DFT results

Q: What does DFT (r2SCAN) give for a Ga atom (with a share of the trapped electrons; neighbours O at 1.87, 1.90 and 1.93 Å; nearest metal Zn at 2.62 Å; 1.82 Å from the defect) at an O vacancy (charge 0; the missing O was bonded to 1 Ga and 3 Zn; nearest metals Zn at 1.7 Å, Zn at 1.8 Å, Ga at 1.8 Å, Zn at 2.6 Å and In at 3.4 Å) in amorphous InGaZnO4 (remark: not checked against measurements; a learned potential made the glass; with the core hole its sign may differ)?
A: The initial-state Ga 1s binding energy relative to the average for gallium in the defect-free film is 0.25 eV and the initial-state contribution to the Ga 1s binding energy shift, referenced to the same atom with no defect present is 0.15 eV.